According to r2SCAN+rVV10//rev-vdW-DF2, cyclo[CCHCH2CHCHCHCHCH] adsorbed on Rh(100) (remark: the same calculation in rev-vdW-DF2 missed its lab check) has a formation energy relative to CH4(g) and H2(g) of 7.18 eV.
According to rev-vdW-DF2, Ru(CH3NC(CH3)NCH2)(Me-amd)(CO)2 adsorbed on Ru(0001) precovered with 12.6 Si per nm² (1.59 nm² cell, Me-amd: N,N'-dimethylacetamidinate) (remark: this method missed its lab check on clean surfaces; the surface itself rearranges; the layer rearranges into a higher form than its reference, and a lower one may exist; an adsorbed state may be short-lived; the layer has a lower arrangement that the search missed; the search may have missed a lower arrangement of the layer) has a formation energy with Ru(s), CH4(g), NH3(g), H2O(g) and H2(g) as reference species of 10.23 eV.
According to optB88-vdW//rev-vdW-DF2, Ir(CH3C(O)CHC(CH2)O)(CO)2 adsorbed on Ir(100) (remark: the same calculation in rev-vdW-DF2 missed its lab check) has a formation energy w.r.t. Ir(s) + CH4(g) + H2O(g) + H2(g) of 5.80 eV.